Calculated properties

* monoclinic ZrO2 [P21/c], Fe on Zr's site, charge 0, spin 2, about C1 symmetry, nucleus: Zr with 7 O at 2.04 to 2.27 Å, 3.15 Å from the atom with the most spin: PBEsol on HSE06 geometries (remark: not checked against measurements; the ground state is unsure) quadrupole coupling eQVzz/h of ⁹¹Zr -21.4 MHz
* ordered Hf<sub>0.5</sub>Zr<sub>0.5</sub>O<sub>2</sub> [Pc, #7], vacancy–H complex (V<sub>O</sub>–H<sub>i</sub>), polar orthorhombic phase, Hf and Zr in alternate (001) planes, charge -2, spin 1/2, on the O site with 1 Hf and 2 Zr at a mean 2.11 Å, about C1 symmetry, nucleus: Zr with 1 H at 1.99 Å and 6 O at 2.12 to 2.48 Å, with the most spin: PBEsol on HSE06 geometries (remark: not checked against measurements) quadrupole coupling eQVzz/h of ⁹¹Zr 20.1 MHz